Computed values

r2SCAN+rVV10 gives a neutral O interstitial in Hf4SnC2Bi in P-6m2 (32-atom cell) a D(E) averaged from about 0.4 eV below to about 0.4 eV above EF of 0.346 states/eV per atom. rev-vdW-DF2 predicts that PtCu3 in Fmmm has a D(E) averaged from about 0.4 eV below to about 0.4 eV above EF of 0.393 states/eV per atom. r2SCAN predicts that a neutral silver antisite on the cobalt site (next to 4 Ag, 6 Co and 2 Ni) in AgCo4Ni3 in No. 10 (supercell of 32 atoms) has a D(E) averaged from about 0.4 eV below to about 0.4 eV above EF of 0.859 states/eV per atom, a spin polarization around the Fermi energy of -68.65 %, a total spin moment ms of the cell of 36.51 μ_B and a maximum site-projected spin moment of 2.039 μ_B. GAM predicts that Ag2PtSr5 in No. 2 has a D(E) averaged from about 0.4 eV below to about 0.4 eV above EF of 0.639 states/eV per atom. vdW-DF-cx gives Mo substituting for Cr in Cr2Hf2C3 in P-1 (1 in 10) a D(E) averaged from about 0.4 eV below to about 0.4 eV above EF of 0.557 states/eV per atom. BEEF-vdW predicts that a substitutional zinc impurity at the copper site in Cu3S4Sb in No. 215 (substitution level 1/12) has a D(E) averaged from about 0.4 eV below to about 0.4 eV above EF of 0.321 states/eV per atom. r2SCAN+SOC predicts that Bi substituting for P in Zr5Sn3P in P63/mcm (1 in 4) has a D(E) averaged from about 0.4 eV below to about 0.4 eV above EF of 0.482 states/eV per atom. LDA gives C3LaSe3Y5 in No. 8 a D(E) averaged from about 0.4 eV below to about 0.4 eV above EF of 0.216 states/eV per atom.